r2SCAN meta-GGA predicts that gamma-TiH (space group P42/mmc) has an rms atomic displacement of titanium per Cartesian direction at 0 K of 0.045 Å and an rms atomic displacement of hydrogen per Cartesian direction at 0 K of 0.116 Å.
r2SCAN+U gives NiMnSc$_2$O$_6$ (space group P2$_1$/c, no. 14) an rms atomic displacement of nickel per Cartesian direction at 0 K of 0.037 Å, an rms atomic displacement of manganese per Cartesian direction at 0 K of 0.034 Å, an rms atomic displacement of scandium per Cartesian direction at 0 K of 0.042 Å and an rms atomic displacement of oxygen per Cartesian direction at 0 K of 0.054 Å.